Formula, Symmetry, Theory, Average volume per atom [Å^3/atom]
tetragonal Mo2WAl, No. 123, DFT-LDA, 14.9